DFT results

formula & space group & case & theory & remark & result \\
\hline
Zr$_3$S$_4$Te$_2$ & C2/m & - & HSE06+D3(BJ) & - & average DOS within approximately ±0.2 eV of the Fermi level 0.112 states/eV per atom \\
Sr2Ca3Ni2 & C2/m & - & HSE & - & average DOS within approximately ±0.2 eV of the Fermi level 0.382 states/eV per atom; Hill shear modulus 11.60 GPa; VRH-averaged elastic modulus E 29.52 GPa; Voigt-Reuss-Hill Poisson ratio ν$_{VRH}$ 0.273; aggregate compressional wave velocity V$_P$ 3.510 km/s; isotropic aggregate V$_S$ 1.962 km/s \\
HfZrLiCuSn$_4$ & Pmm2 & - & GGA-PBEsol & - & average DOS within approximately ±0.2 eV of the Fermi level 0.479 states/eV per atom \\
Hf$_2$InP & P6$_3$/mmc & - & TPSS & - & average DOS within approximately ±0.2 eV of the Fermi level 0.292 states/eV per atom \\
InAl$_4$N$_2$As$_3$ & R3m & - & HSE & - & average DOS within approximately ±0.2 eV of the Fermi level 0.059 states/eV per atom \\
Ba$_4$O$_3$ & R$\bar{3}$m & at 4 GPa & SCAN+rVV10 & - & average DOS within approximately ±0.2 eV of the Fermi level 0.337 states/eV per atom \\
ordered Sn$_{0.5}$Si$_{2.5}$C & Pmm2 & +5.4% shear strain between [010] and [100] & GGA-PBEsol & - & average DOS within approximately ±0.2 eV of the Fermi level 0.283 states/eV per atom; strain energy per atom 7.893 meV per atom; shear stress τ 3.285 GPa \\
CoIr$_2$Pd$_3$ & R32 & - & GGA-PBEsol & - & average DOS within approximately ±0.2 eV of the Fermi level 1.603 states/eV per atom; spin polarisation near the Fermi level -10.74 %; maximum site-projected spin moment 1.809 μ_B \\
ScMnGe & P$\bar{6}$2m & - & AM05 & - & average DOS within approximately ±0.2 eV of the Fermi level 0.532 states/eV per atom; spin polarisation near the Fermi level -21.38 %; maximum site-projected spin moment 2.206 μ_B \\
Nb2GeAs3 & P-4m2 & - & GGA-PBEsol & - & average DOS within approximately ±0.2 eV of the Fermi level 0.281 states/eV per atom; Hill shear modulus 76.85 GPa; VRH-averaged elastic modulus E 196.6 GPa; C$_{11}$ 213.7 GPa; C$_{12}$ 128.7 GPa; C$_{13}$ 88.38 GPa \\
In3As2Sb & P-3m1 & -2.4% uniaxial strain along [0001] & GGA-PBEsol & - & average DOS within approximately ±0.2 eV of the Fermi level 0.474 states/eV per atom; strain energy per atom 1.985 meV per atom; axial stress under uniaxial loading (tensile positive) -1.116 GPa \\
ZrCu2Sb & P63/mmc & - & HSE & - & average DOS within approximately ±0.2 eV of the Fermi level 0.464 states/eV per atom \\
EuZnIn & Imm2 & +0.8% biaxial strain in the (001) plane & GGA-PBEsol & doubtful & average DOS within approximately ±0.2 eV of the Fermi level 1.731 states/eV per atom \\
Cu$_6$In$_2$SnSb & Pmm2 & - & MGGAC & - & average DOS within approximately ±0.2 eV of the Fermi level 0.292 states/eV per atom \\
Ru3Si & Fm-3m & - & r²SCAN+SOC & - & average DOS within approximately ±0.2 eV of the Fermi level 0.924 states/eV per atom; maximum site-projected spin moment 1.690 μ_B; largest absolute orbital contribution to an atom's magnetic moment 0.064 μ_B \\
SrAuAs & P$\bar{6}$m2 & - & LDA & - & average DOS within approximately ±0.2 eV of the Fermi level 0.253 states/eV per atom; mean carrier speed at the Fermi energy 3.933 10⁵ m/s \\
NbTa4PtAl2 & Pm & on the lattice of NbMo4PtAl2 & HSEsol+SOC & - & average DOS within approximately ±0.2 eV of the Fermi level 0.339 states/eV per atom \\
Hf$_4$MnPd$_3$ & P4/mmm & - & HSE & - & average DOS within approximately ±0.2 eV of the Fermi level 0.530 states/eV per atom; Hill shear modulus 48.99 GPa; VRH-averaged elastic modulus E 133.3 GPa; C$_{11}$ 207.2 GPa; C$_{12}$ 127.7 GPa; C$_{13}$ 129.3 GPa \\
Re3S4Se2 & P3m1 & - & r²SCAN+D3(BJ) & - & average DOS within approximately ±0.2 eV of the Fermi level 0.905 states/eV per atom \\
Pd4InSn2Sb & I4/mmm & on the lattice of Au4InSn2Sb & r²SCAN & doubtful & average DOS within approximately ±0.2 eV of the Fermi level 0.595 states/eV per atom \\
A15 Cr$_3$Rh & - & +4.5% shear strain between [110] and [001] & HISS & - & average DOS within approximately ±0.2 eV of the Fermi level 0.667 states/eV per atom \\
In$_3$Te$_2$ & R$\bar{3}$m & - & LDA & - & average DOS within approximately ±0.2 eV of the Fermi level 0.356 states/eV per atom \\
Ni7Pd2 & P-62m & - & HSE & doubtful: the cell isn't fully relaxed & average DOS within approximately ±0.2 eV of the Fermi level 0.315 states/eV per atom; spin polarisation near the Fermi level -36.08 %; maximum site-projected spin moment 1.032 μ_B \\
UBC & Cmcm & +2.4% biaxial strain in the (001) plane & r²SCAN & - & average DOS within approximately ±0.2 eV of the Fermi level 1.214 states/eV per atom; strain energy per atom 19.18 meV per atom; mean in-plane stress σ$_∥$ (positive = tensile) 10.32 GPa \\